DFT results

Crystal & Space group & Case & Functional & Remark & Total magnetic moment per atom [μ_B/atom] & observed \\
\hline
CrAu$_5$As & P4/mmm & - & DFT-PBEsol & not the ground state & 0.58 & - \\
MnGeO$_2$ & Cmc2$_1$ & (010) biaxial strain, ε$_∥$ = +2%, ε$_⊥$ = 0 & rev-vdW-DF2 & - & 0.00 & - \\
MnCo$_2$Pt$_8$ & C2/m & biaxial ε$_∥$ = -1%, (100) plane & DFT-PBEsol & - & 0.84 & - \\
MnFe$_2$Ga$_3$ & Cmmm & - & TM & - & 1.02 & - \\
CoN2 & P21/c & on the lattice of IrN2 & DFT (r2SCAN) & - & 0.35 & - \\
TaV$_2$WTe$_8$ & Imm2 & using the TaNb$_2$WTe$_8$ cell parameters & r2SCAN+rVV10 & - & 0.18 & - \\
NaMoF$_6$ & Fm$\bar{3}$m & - & DFT (r2SCAN) & - & 0.12 & - \\
PrNi$_5$ & P6/mmm & biaxial ε$_∥$ = +1.6%, (0001) plane & PBEsol+SOC & doubtful & 0.04 & - \\
K2BaIrO4 & I-4m2 & -1% biaxial strain in the (001) plane & AK13 & - & 0.00 & - \\
CrRh$_4$ & I4/m & - & revTPSS & - & 0.34 & - \\
GdCuSTe & R$\bar{3}$m & [0001] axis strained uniaxially by -0.5% & hybrid DFT (HSE06) & - & 1.75 & - \\
MnTiCl6 & R-3 & - & DFT (LDA) & - & 0.62 & - \\
gamma′-Ni3Al & Pm-3m & +0.8% uniaxial strain along [111] & DFT (r2SCAN) & - & 0.22 & unstrained Ni3Al (Pm-3m): saturation moment per atom 0.0563 μB (magnetization measurement) \\
Mn3PO7 & R3m & - & hybrid DFT (HSE06) & - & 1.09 & - \\
TaMoCo$_4$Al$_2$ & P4/mmm & biaxial ε$_∥$ = +1.5%, (001) plane & DFT-PBEsol & - & 0.55 & - \\
Co$_2$Pt$_2$Ni & Imm2 & (001) biaxial strain, ε$_∥$ = -2.25%, ε$_⊥$ = 0 & DFT (r2SCAN) & - & 1.04 & - \\
BaCuCrF$_6$ & C2 & - & DFT (r2SCAN) & - & 0.33 & - \\
Cu$_2$CoCl$_4$ & I$\bar{4}$2m & - & PBEsol+SOC & - & 0.43 & - \\
Mg$_2$In$_3$MnS$_8$ & R$\bar{3}$m & at 0.5 gigapascals & hybrid DFT (HSE06) & - & 0.29 & - \\
MgMnIr$_2$ & R$\bar{3}$m & - & HSE12s & - & 0.00 & - \\
Ru$_3$Co & Immm & - & DFT (r2SCAN) & - & 1.01 & - \\
Hf2Fe2RhPdAl2 & P-4m2 & - & mBEEF & - & 0.12 & - \\
Hf$_5$TaVC$_3$ & P3m1 & at 4.5 gigapascals & WC & - & 0.10 & - \\
ordered CoPdGe$_{0.5}$Si$_{0.5}$ & P4mm & - & DFT-PBEsol & - & 0.23 & - \\